At the r2SCAN+rVV10 level, H2 adsorbed on α-cristobalite SiO2(101) with 4.9 single silanols per nm² (coverage 0.61 per nm², intact) shows a deformation energy of the surface of 0.00 eV, a deformation energy of the adsorbate of 0.00 eV, an interaction energy of the deformed adsorbate and surface of -0.07 eV, a nonlocal dispersion term of the adsorption energy of -0.04 eV, a zero-point energy change on adsorption of 0.04 eV and a highest harmonic wavenumber of the adsorbate of 4394 cm-1.

According to r2SCAN+rVV10, Si(100)-(2×1) with one H on each dimer atom and adsorbed TaF5 (coverage 0.85 × 10¹⁴ cm⁻², molecular state) has a deformation energy of the surface of 0.08 eV, a deformation energy of the adsorbate of 0.22 eV, an interaction energy of the deformed adsorbate and surface of -0.89 eV, a nonlocal dispersion term of the adsorption energy of -0.28 eV, a zero-point energy change on adsorption of 0.01 eV and a highest harmonic wavenumber of the adsorbate of 707 cm-1.